Simulation summary

Crystal; Symmetry; Case; Functional; Remark; Result
Mo2WCr3N6; Cm, No. 8; [010] axis strained uniaxially by -3%; SevenNet-l3i5 (machine-learned potential); -; "strain energy 9.396 meV atom⁻¹; uniaxial stress (tension positive) -11.48 GPa"
AgI-IV; -; under biaxial strain of -1.5% in the (001) plane; GFN1-xTB (tight binding); doubtful: it relaxed to a cell whose proportions differ from the given one's by over 8%; "strain energy 0.757 meV atom⁻¹; mean in-plane normal stress in the tension-positive convention -0.247 GPa"
Ni2GeSi; P21/m, No. 11; under biaxial strain of +2% in the (001) plane; PBEsol; doubtful; strain energy 8.305 meV atom⁻¹
Ba2PbTiO6; Pmm2; -3.6% uniaxial strain along [100]; r2SCAN; -; "strain energy 13.75 meV atom⁻¹; uniaxial stress (tension positive) -7.626 GPa"
ZnHgPb6Se8; P2/m, No. 10; under biaxial strain of -2.4% in the (001) plane; GFN1-xTB (tight binding); doubtful: it relaxed to a cell whose proportions differ from the given one's by over 8%; "strain energy 7.999 meV atom⁻¹; mean in-plane normal stress in the tension-positive convention -2.132 GPa"
Sn4Ge9Si3; Cm, No. 8; under biaxial strain of -2% in the (100) plane; PBE; -; "strain energy 8.914 meV atom⁻¹; mean in-plane normal stress in the tension-positive convention -2.769 GPa"
α-CdSO4; Pmn21; -1.5% biaxial strain in the (001) plane; PBE; -; "strain energy 2.087 meV atom⁻¹; mean in-plane normal stress in the tension-positive convention -1.687 GPa"
Si11C; Cm, No. 8; applied [010]–[001] shear of +4.5%; MEAM (force field); -; "strain energy 6.415 meV atom⁻¹; shear stress σ_s 2.522 GPa"
willemite-II Si3N4; -; under biaxial strain of -0.5% in the (001) plane; GFN1-xTB (tight binding); -; "strain energy 0.486 meV atom⁻¹; mean in-plane normal stress in the tension-positive convention -1.496 GPa"
Sn2CdZnO6; R3, No. 146; [0001] axis strained uniaxially by +3.6%; LDA; -; "strain energy 6.501 meV atom⁻¹; uniaxial stress (tension positive) 5.204 GPa"
Sn5Ge7Si4; P3m1; +3% shear strain between [1-100] and [11-20]; PBEsol; -; "strain energy 1.394 meV atom⁻¹; shear stress σ_s 0.792 GPa"
SnSiO4; P21, No. 4; [100] axis strained by +3.6%, remaining dimensions unchanged; MACE-MPA-0 (machine-learned potential); -; "strain energy 3.749 meV atom⁻¹; uniaxial stress (tension positive) 2.151 GPa"
CdMg4S4Te; R3m; +2% biaxial strain in the (0001) plane, other dimensions held; PET-OMAD-S+D3(BJ) (machine-learned potential); -; "strain energy 7.010 meV atom⁻¹; mean in-plane normal stress in the tension-positive convention 2.242 GPa"
CdPbSeTe; R3m, No. 160; [11-20] axis strained uniaxially by +1.5%; PBEsol; -; "strain energy 0.973 meV atom⁻¹; uniaxial stress (tension positive) 0.773 GPa"
Hf2Ta3C5; R-3m; +1% uniaxial strain along [1-100]; PET-OMat-S (machine-learned potential); -; "strain energy 1.537 meV atom⁻¹; uniaxial stress (tension positive) 4.217 GPa"
TaGaBa4O8; C2/m, No. 12; [100] axis strained uniaxially by +3.6%; MACE-MPA-0 (machine-learned potential); -; "strain energy 7.342 meV atom⁻¹; uniaxial stress (tension positive) 3.775 GPa"
WN; P63mc, No. 186; under biaxial strain of -2.4% in the (0001) plane; PET-MAD-S 1.6 (machine-learned potential); -; "strain energy 7.848 meV atom⁻¹; mean in-plane normal stress in the tension-positive convention -4.822 GPa"
Sc3GaO6; R3, No. 146; under biaxial strain of -1% in the (0001) plane; PBEsol; -; "strain energy 2.850 meV atom⁻¹; mean in-plane normal stress in the tension-positive convention -3.862 GPa"
CaCO3; Pnma, No. 62; under biaxial strain of +2% in the (010) plane; PET-OMat-S (machine-learned potential); -; "strain energy 2.953 meV atom⁻¹; mean in-plane normal stress in the tension-positive convention 1.786 GPa"
antiperovskite Ca3PbO; Pm-3m; -1% uniaxial strain along [110]; PBEsol; -; "strain energy 0.783 meV atom⁻¹; uniaxial stress (tension positive) -1.153 GPa"
Sn4Au2NiCo; C2/m, No. 12; under biaxial strain of -3% in the (001) plane; SevenNet-l3i5 (machine-learned potential); -; "strain energy 10.71 meV atom⁻¹; mean in-plane normal stress in the tension-positive convention -2.869 GPa"
ZrHfSe10; -; ultrathin sheet, +0.5% in-plane biaxial strain; vdW-DF-cx; -; "strain energy 0.504 meV atom⁻¹; mean normal membrane stress (tension positive) 0.414 N/m"
SnSi2; P3m1, No. 156; under biaxial strain of -1.2% in the (0001) plane; PBE; doubtful; strain energy 3.374 meV atom⁻¹
VW; Cmmm; +2% biaxial strain in the (001) plane, other dimensions held; MACE-MPA-0 (machine-learned potential); -; "strain energy 23.48 meV atom⁻¹; mean in-plane normal stress in the tension-positive convention 11.94 GPa"